First-principles data

## Sc2InN3 in Immm
DFT-LDA results
remark: doubtful: it includes the strain energy of another functional's geometry
E_f: -1.47 eV per atom

## AlSi2NbO8 in I-4m2
DFT (r2SCAN) results
remark: doubtful: it includes the strain energy of another functional's geometry
E_f: -2.96 eV per atom

## δ-MoN in P63mc
MACE-MPA-0 (machine-learned potential) results
E_f: -0.38 eV per atom
experiment: MoN (phase not stated): formation enthalpy = -70 kJ/mol

## YMn2Si2 in I4/mmm
PET-OMat-S (machine-learned potential) results
E_f: -0.66 eV per atom